Calculated properties

formula	space group	case	theory	remark	electron effective mass [m_e]
YLuTa2O8	P2	-	SCAN	-	1.83
HfSiO4	R-3m	-	DFT (PBEsol)	-	0.84
SnHfGeSi3N8	Pm	pressurized to 3 GPa	WC	-	0.40
lithium bromide	Fm-3m	fixed LiCl cell	DFT (PBE)	-	0.33
ZnSnSSe	P3m1	-	DFT-LDA	-	0.10
ZrWO5	P1	-	DFT (PBE)	-	1.90
Ge3Si11	R3m	uniaxial [0001] strain of +1%	GFN1-xTB (tight binding)	-	0.36
MgSrS2	R-3m	-	DFT (PBEsol)	-	0.42
alpha-cesium tin bromide	-	+0.5% isotropic strain within the (110) plane	GLLB-SC	-	0.17
ScInN2	I-42d	-	DFT (PBE)	-	0.47
ZrHfCaBaO6	I-4	+0.5% isotropic strain within the (100) plane	r2SCAN meta-GGA	-	1.19
ZnCd3Te4	Cm	-	DFT (PBEsol)	-	0.06
Sr3AsSb	Pm-3m	pressurized to 1 GPa	PBEsol+D3(BJ)	doubtful: the gap is so narrow that the bands may be inverted	0.04
Hf2In2O7	C2/m	-	DFT (PBE)	-	0.47
Ti2BiKO6	Fm-3m	pressurized to 2 GPa	DFT (PBE)	-	0.29
GaInSc2N4	Pmm2	+1% (001) biaxial strain, out-of-plane dimension fixed	DFT (PBE)	-	0.32